Simulation summary

Task: estimate the PET-MAD-S 1.6 (machine-learned potential) result for SnCd4Se5 (I-4) (+2% biaxial strain in the (001) plane).
Answer: total energy per atom referenced to zero strain 2.030 meV per atom and direction-averaged in-plane stress σ_ip (positive for tension) 0.506 GPa

Q: What does r2SCAN meta-GGA give for BaAg2SnS4 (I222) (-1.2% uniaxial strain along [010])?
A: The total energy per atom referenced to zero strain is 0.332 meV per atom and the uniaxial stress (+ tensile, − compressive) is -0.355 GPa.

Task: estimate the DFT (PBEsol) result for coloradoite (mercury telluride) (+1% uniaxial strain along [111]).
Answer: total energy per atom referenced to zero strain 0.535 meV per atom and uniaxial stress (+ tensile, − compressive) 0.522 GPa

Task: estimate the PET-OMat-S (machine-learned potential) result for half-Heusler ZrNiGe (F-43m) (+1.5% biaxial strain in the (001) plane).
Answer: total energy per atom referenced to zero strain 6.211 meV per atom and direction-averaged in-plane stress σ_ip (positive for tension) 3.901 GPa